Calculated properties

compound; symmetry; system; functional; remark; result
Pt2RhBa3As3; P-62m, no. 189; -; r²SCAN; -; formation energy -1.04 eV atom⁻¹
TmO2H; Pmn21, no. 31; -; HSE06; 4f levels left out; calculated Eg 6.44 eV
WUCr2O8; P2, no. 3; -; r²SCAN; the magnetic order is undecided; "max. atomic moment 2.43 Bohr magnetons; volume magnetization μ0M 0.69 T; ferromagnetic stabilization energy relative to the lowest competing magnetic order 1 meV per magnetic atom"
Mg2LiNaF6; Immm, no. 71; -; HSE06; -; calculated Eg 9.39 eV
BiPbO2I; Cmcm, no. 63; -; PBE; -; formation energy -1.10 eV atom⁻¹
Bi2InAu2; P63/mmc, no. 194; no spin; r²SCAN; -; "theoretical density 11.72 g cm⁻³; cohesive energy (E_coh) 2.79 eV atom⁻¹; N(EF) 0.37 per eV per atom"
YScB4; P6/mmm; -; derived from the RPA on formation and cohesion (on PBEsol's orbitals); -; gravimetric heat of formation (RPA, exothermic positive) 2.479 kJ/g
Hg2BaF6; I4/mmm, no. 139; -; r²SCAN; -; net magnetic moment μ 0.00 μ_B/atom
α-PtO2; P-3m1, no. 164; start: r²SCAN; G0W0@r2SCAN; -; "minimum direct band gap Eg (G0W0 on r2SCAN) 3.34 eV; difference between the direct and fundamental band gaps (G0W0 from r2SCAN) 0.56 eV"
AgTe2I; P21, no. 4; -; r2SCAN+rVV10; -; net magnetic moment μ 0.00 μ_B/atom
ErPtIn; P-62m; -; PBE; -; "theoretical density 12.21 g cm⁻³; ΔE vs. competing phases -72 meV per atom; N(EF) 0.79 per eV per atom"
Al2CuRe2; I4/mmm, no. 139; -; r²SCAN; -; net magnetic moment μ 0.00 μ_B/atom
Gd4C2H2Se; R-3m, no. 166; -; HSE06; -; formation energy -0.82 eV atom⁻¹
Ga4K2O7; P-31m, no. 162; -; r²SCAN; -; net magnetic moment μ 0.00 μ_B/atom
LuOBr; P4/nmm, no. 129; -; G0W0@r2SCAN; -; "minimum direct band gap Eg (G0W0 on r2SCAN) 6.55 eV; difference between the direct and fundamental band gaps (G0W0 from r2SCAN) 0.13 eV"
MoTi3B2; Amm2, no. 38; -; r²SCAN; -; "theoretical density 5.82 g cm⁻³; cohesive energy (E_coh) 5.91 eV atom⁻¹; N(EF) 0.79 per eV per atom"